Calculated properties

Q: What does r2SCAN give for Pd$_6$PtCu$_5$ (No. 10)?
A: The interband ε2 (0.5 eV) is 122, the interband ε2 (0.75 eV) is 60, the interband ε2 (1 eV) is 43, the interband ε2 (1.25 eV) is 33, the interband ε2 (1.5 eV) is 26 and the interband ε2 (2 eV) is 17.

Q: What does r²SCAN+rVV10 give for Cu5SeS2 (I4/mmm)?
A: The interband ε2 (3 eV) is 12 and the interband ε2 (5 eV) is 7.5.

Q: What does r2SCAN give for Ba$_2$LaAu (No. 99)?
A: The interband ε2 (0.5 eV) is 34, the interband ε2 (0.75 eV) is 37, the interband ε2 (1 eV) is 36, the interband ε2 (1.25 eV) is 25, the interband ε2 (1.5 eV) is 19 and the interband ε2 (2 eV) is 12.

Q: What does r2SCAN give for Tl$_5$Cu$_{14}$Se$_{10}$ (No. 12)?
A: The interband ε2 (3 eV) is 9.8 and the interband ε2 (5 eV) is 8.4.

Q: What does r2SCAN give for CuAg$_2$ (No. 139)?
A: The interband ε2 (0.5 eV) is 15, the interband ε2 (0.75 eV) is 12, the interband ε2 (1 eV) is 5.7, the interband ε2 (1.25 eV) is 2.4, the interband ε2 (1.5 eV) is 1.4 and the interband ε2 (2 eV) is 1.8.

Q: What does r2SCAN give for VSn$_2$ (No. 70)?
A: The interband ε2 (3 eV) is 23 and the interband ε2 (5 eV) is 12.

Task: estimate the r2SCAN result for CaYMgIn (No. 216).
Answer: interband ε2 (0.5 eV) 28, interband ε2 (0.75 eV) 78, interband ε2 (1 eV) 22, interband ε2 (1.25 eV) 17, interband ε2 (1.5 eV) 20 and interband ε2 (2 eV) 20

Task: estimate the r2SCAN result for Hf$_2$NiGe (No. 11).
Answer: interband ε2 (3 eV) 11 and interband ε2 (5 eV) 10

Task: estimate the r2SCAN result for Y$_3$Mg$_9$Rh$_2$ (No. 71).
Answer: interband ε2 (3 eV) 8.1 and interband ε2 (5 eV) 5.4

Task: estimate the r2SCAN result for LaCo$_4$Ge$_6$ (No. 121).
Answer: interband ε2 (0.5 eV) 32, interband ε2 (0.75 eV) 17, interband ε2 (1 eV) 9.8, interband ε2 (1.25 eV) 11, interband ε2 (1.5 eV) 16 and interband ε2 (2 eV) 27

Q: What does r2SCAN give for YAg2SnS4 (I-4m2)?
A: The interband ε2 (0.5 eV) is 0.43, the interband ε2 (0.75 eV) is 2.9, the interband ε2 (1 eV) is 3.7, the interband ε2 (1.25 eV) is 1.7, the interband ε2 (1.5 eV) is 1.8 and the interband ε2 (2 eV) is 2.4.

Task: estimate the r2SCAN result for Pd5Ga2Sn (I4/mcm).
Answer: interband ε2 (3 eV) 8.5 and interband ε2 (5 eV) 7.3

Task: estimate the r2SCAN result for Ca$_8$IrIn$_2$ (No. 12).
Answer: interband ε2 (0.5 eV) 37, interband ε2 (0.75 eV) 30, interband ε2 (1 eV) 26, interband ε2 (1.25 eV) 21, interband ε2 (1.5 eV) 21 and interband ε2 (2 eV) 14

Q: What does r2SCAN give for Ti$_6$C$_3$O$_2$N (No. 12)?
A: The interband ε2 (3 eV) is 6.7 and the interband ε2 (5 eV) is 9.5.

Task: estimate the r2SCAN result for rutile IrO$_2$.
Answer: interband ε2 (0.5 eV) 21, interband ε2 (0.75 eV) 14, interband ε2 (1 eV) 6.9, interband ε2 (1.25 eV) 6.8, interband ε2 (1.5 eV) 5.3 and interband ε2 (2 eV) 2.9

Q: What does r2SCAN give for SrPtGaGe$_2$ (No. 119)?
A: The interband ε2 (3 eV) is 13 and the interband ε2 (5 eV) is 8.9.

Task: estimate the r2SCAN result for WFe$_2$Zn (No. 225).
Answer: interband ε2 (0.5 eV) 53, interband ε2 (0.75 eV) 46, interband ε2 (1 eV) 35, interband ε2 (1.25 eV) 31, interband ε2 (1.5 eV) 32 and interband ε2 (2 eV) 26

Task: estimate the r2SCAN result for Sc$_2$TaIr$_9$ (No. 123).
Answer: interband ε2 (3 eV) 21 and interband ε2 (5 eV) 12

Q: What does r2SCAN give for ScHfPtZn (No. 216)?
A: The interband ε2 (0.5 eV) is 40, the interband ε2 (0.75 eV) is 42, the interband ε2 (1 eV) is 34, the interband ε2 (1.25 eV) is 22, the interband ε2 (1.5 eV) is 14 and the interband ε2 (2 eV) is 8.4.

Task: estimate the r2SCAN result for Ir$_2$AuGa$_2$ (No. 127).
Answer: interband ε2 (0.5 eV) 55, interband ε2 (0.75 eV) 52, interband ε2 (1 eV) 32, interband ε2 (1.25 eV) 27, interband ε2 (1.5 eV) 24 and interband ε2 (2 eV) 20

Task: estimate the r2SCAN result for Nb$_2$Co$_2$Ir (No. 127).
Answer: interband ε2 (3 eV) 30 and interband ε2 (5 eV) 12

Task: estimate the r2SCAN result for LaMg$_5$Ir$_2$ (No. 71).
Answer: interband ε2 (0.5 eV) 80, interband ε2 (0.75 eV) 57, interband ε2 (1 eV) 42, interband ε2 (1.25 eV) 26, interband ε2 (1.5 eV) 22 and interband ε2 (2 eV) 14

Task: estimate the r²SCAN+rVV10 result for AgSbSe$_2$ (No. 8).
Answer: interband ε2 (3 eV) 7.6 and interband ε2 (5 eV) 11

Q: What does r2SCAN give for Ta$_3$Nb$_2$W$_4$ (No. 12)?
A: The interband ε2 (3 eV) is 19 and the interband ε2 (5 eV) is 21.

Task: estimate the r2SCAN result for MgMnGe (P4/nmm).
Answer: interband ε2 (3 eV) 16 and interband ε2 (5 eV) 12

Q: What does r2SCAN give for LaPt$_4$Zn$_6$ (No. 187)?
A: The interband ε2 (0.5 eV) is 133, the interband ε2 (0.75 eV) is 101, the interband ε2 (1 eV) is 62, the interband ε2 (1.25 eV) is 34, the interband ε2 (1.5 eV) is 26 and the interband ε2 (2 eV) is 18.

Task: estimate the r²SCAN+rVV10 result for Ba$_2$Pd$_4$SnBi$_3$ (No. 115).
Answer: interband ε2 (3 eV) 8.6 and interband ε2 (5 eV) 6.8

Q: What does r²SCAN+rVV10 give for Ba$_2$Sb$_3$ (No. 71)?
A: The interband ε2 (3 eV) is 11 and the interband ε2 (5 eV) is 6.5.

Q: What does r2SCAN give for MgScZrS$_4$ (No. 74)?
A: The interband ε2 (0.5 eV) is 1.4, the interband ε2 (0.75 eV) is 1.6, the interband ε2 (1 eV) is 1.8, the interband ε2 (1.25 eV) is 0.70, the interband ε2 (1.5 eV) is 0.33 and the interband ε2 (2 eV) is 0.20.

Q: What does r2SCAN give for CaIrSn (No. 189)?
A: The interband ε2 (0.5 eV) is 74, the interband ε2 (0.75 eV) is 48, the interband ε2 (1 eV) is 46, the interband ε2 (1.25 eV) is 29, the interband ε2 (1.5 eV) is 22 and the interband ε2 (2 eV) is 17.

Q: What does r2SCAN give for ZrTa3Ru4 (Pmmm)?
A: The interband ε2 (0.5 eV) is 110, the interband ε2 (0.75 eV) is 50, the interband ε2 (1 eV) is 29, the interband ε2 (1.25 eV) is 22, the interband ε2 (1.5 eV) is 17 and the interband ε2 (2 eV) is 18.

Q: What does r2SCAN give for Hf$_3$Zr$_2$Bi$_2$ (No. 12)?
A: The interband ε2 (0.5 eV) is 60, the interband ε2 (0.75 eV) is 38, the interband ε2 (1 eV) is 27, the interband ε2 (1.25 eV) is 27, the interband ε2 (1.5 eV) is 24 and the interband ε2 (2 eV) is 19.